Calculated properties

compound; space group; system; theory; remark; result
Zn₂AlNO₂(1 0 0) surface; Cmc2₁, no. 36; t_film = 14.2 Å; GGA-PBEsol; -; calculated lowest direct bandgap 1.894 eV
Pd₅Pt₇Al₄; Amm2, no. 38; -; GGA-PBEsol; -; mean atomic volume 14.4 Å³ per atom
Ag₂GeS₂Te; Cmc2₁, no. 36; -; HSE06 hybrid DFT; -; calculated band gap E_g 1.48 eV
Cd₃Hg₄ZnS₈; Pm, no. 6; Ga substituting for Cd (site 3 of 3), 1/6 substitution; r2SCAN meta-GGA; -; "unit-cell parameter a 6.704 Å; cell parameter along the b axis 4.116 Å; cell parameter along the c axis 14.40 Å; average distance from the dopant site to its 4 nearest neighbors 2.350 Å; ΔV/V (per-atom volumes) -0.246 %"
MoCr(3 1 1) surface; Fd3̄m, no. 227; t_film = 5.4 Å; mBEEF; doubtful: it includes the strain energy of another functional's geometry; γ_surf 3.25 J/m2
SnGe₄Se₂Te₃(112̄0) surface; R3m, no. 160; t_film = 6.2 Å; GGA-PBEsol; doubtful: the cell's symmetry or starting geometry may have kept it from a lower structure; electron affinity χ 4.30 eV
Zr₃Pt₃ZnAl₂; Amm2, no. 38; -; GGA-PBEsol; -; wavenumber of the lowest-lying optical phonon at the Brillouin zone centre (negative if imaginary) 97.86 cm-1
Pt5AlSi; P4/mmm; neutral Pt vacancy (12-fold site), 28-atom cell; r2SCAN meta-GGA; -; "average outward breathing displacement of the defect's nearest neighbours -0.047 Å; maximum host-atom displacement Δr_max 0.064 Å"
CoPt₂Cu(112̄0) surface; R3m, no. 160; t_film = 8.0 Å; GGA-PBEsol; doubtful; spin polarization near the Fermi level -39.56 %
ScPt₂Sn; P6₃/mmc, no. 194; Zn substituting for Sn, 1/8 substitution; GGA-PBEsol; doubtful; substitution energy E_sub 0.44 eV
BaTi₂AlO₆; Cm, no. 8; neutral Ti vacancy defect (5-fold site), 30-atom host supercell; GGA-PBEsol; doubtful: the moment doesn't fit the electron count, so bands are partly filled on this k-mesh; "DOS within ~0.4 eV of E_F 0.349 states/eV per atom; spin polarization near the Fermi level -11.15 %; M_tot per cell 0.587 μ_B; maximum site-projected spin moment 0.088 μ_B"
stannite Cu₂CdGeS₄(1 0 0) surface; -; t_film = 10.9 Å; PET-OMat-S+D3(BJ) (machine-learned potential); -; γ_surf 1.03 J/m2
BaIrPdIn2; P4/nmm; -; HSE06 hybrid DFT; doubtful: it includes the strain energy of another functional's geometry; ΔH_f -0.52 eV atom⁻¹
Sc4Pt2Zn; R-3m; Mg substituting for Sc (11-fold site), 1 in 16; GGA-PBEsol; -; DOS within ~0.4 eV of E_F 0.706 states/eV per atom
KAuCl₄(0 0 1) surface; P2₁/c, no. 14; t_film = 6.0 Å; HSE03; doubtful: it includes the strain energy of another functional's geometry; γ_surf 0.07 J/m2
Sn₃PbSSeTe₂; I4mm, no. 107; -; GGA-PBEsol; -; "density ρ 6.704 g/cm3; avg. NN distance r_NN 2.922 Å; unit-cell parameter a 6.141 Å; cell parameter along the c axis 24.42 Å; average distance between Pb and its 6 nearest neighbours 3.079 Å; average distance between Sn and its 6 nearest neighbours 3.064 Å"
Mg₂Rh₅B₂Ge; P4/mbm, no. 127; Ga substituting for Ge, 1/4 substitution; HSE06 hybrid DFT; -; substitution energy E_sub -0.27 eV
Sn₂Si₅Ge₇; P1, no. 1; C substituting for Ge (site 2 of 7), 1/14 substitution; HSE06 hybrid DFT; -; substitution energy E_sub 1.49 eV
BaZnO₂(1 0 0) surface; Pnma, no. 62; t_film = 11.9 Å; PBEsol+D3(BJ); -; E_vac − E_VBM 2.46 eV
Co₄PdSe₈; I4̄m2, no. 119; neutral Se vacancy defect (4-fold site), 26-atom host supercell; HSE12s; -; DOS within ~0.4 eV of E_F 0.293 states/eV per atom
Mn₂CoPt₂Ni₁₁; Pmmm, no. 47; neutral Mn vacancy defect (next to 12 Ni), 32-atom host supercell; r2SCAN meta-GGA; -; "DOS within ~0.4 eV of E_F 0.950 states/eV per atom; spin polarization near the Fermi level -65.36 %; M_tot per cell 33.16 μ_B; maximum site-projected spin moment 3.774 μ_B"
TiSnSSe₃; Cm, no. 8; -; rVV10; -; mean atomic volume 24.4 Å³ per atom
NbW3SSe7; Pm; neutral Se-on-W antisite (site 2 of 3), 24-atom cell, from the pure elements; rev-vdW-DF2; doubtful: it includes the strain energy of another functional's geometry; energy of formation 4.58 eV
Ru₅Rh(0 1 0) surface; Cm, no. 8; t_film = 5.4 Å; GGA-PBEsol; -; γ_surf 3.67 J/m2
chalcopyrite AgGaS₂; I4̄2d, no. 122; In substituting for Ga, with 10% indium; HSE06 hybrid DFT; -; "unit-cell parameter a 5.783 Å; cell parameter along the c axis 10.55 Å; average distance from the dopant site to its 4 nearest neighbors 2.462 Å; ΔV/V (per-atom volumes) 1.317 %"
Fe₅GaP; P4/mmm, no. 123; Ni substituting for Fe (12-fold site), 1/20 substitution; HSE06 hybrid DFT; -; substitution energy E_sub -0.27 eV
Cu2CdSnTe4; I-42m; Al substituting for Cd, 1 in 4; DFT-LDA; -; "calculated maximum bandgap in the neighbourhood of the Fermi energy 0.330 eV; calculated gap between the highest occupied and lowest unoccupied levels 0.000 eV"
CoNiB; Fdd2; Ga substituting for Co, 1 in 8; r2SCAN meta-GGA; -; DOS within ~0.4 eV of E_F 0.654 states/eV per atom
Ga₂Al₂BAs₅(112̄0) surface; R3m, no. 160; t_film = 7.8 Å; HISS; -; calculated lowest direct bandgap 2.030 eV
AuInSn; F4̄3m, no. 216; Zn substituting for In, 1/8 substitution; GGA-PBEsol; -; substitution energy E_sub 0.13 eV
V5O12; P1; neutral Li interstitial, 34-atom cell; WC; -; "M_tot per cell 3 μ_B; maximum site-projected spin moment 0.819 μ_B"
Mg₂ScCu; C2/m, no. 12; -; HSE06 hybrid DFT; -; DOS within ~0.4 eV of E_F 0.552 states/eV per atom